Simulation summary

## aqueous cleavage of the Si-C bond of Si(OH)3-C≡CH (a cluster model of a low-k film, as made or after a plasma) by HF, associative pathway, 3 additional explicit waters, etchant concentration 1 mol/L
PBE0-D3(BJ)/SMD//B3LYP-D4 results
remark: this method missed its lab check
Gibbs energy of the reactant complex relative to the separated reactants (25 °C): 11.8 kJ/mol
Gibbs energy of the first transition state relative to the separated reactants (Si-F forms and 2 H transfers, 25 °C): 55.5 kJ/mol
Gibbs energy of the intermediate relative to the separated reactants (adduct, 25 °C): 33.1 kJ/mol
Gibbs energy of the second transition state relative to the separated reactants (Si-C breaks and 2 H transfers, 25 °C): 82.6 kJ/mol
Gibbs energy of the product complex relative to the separated reactants (25 °C): -61.6 kJ/mol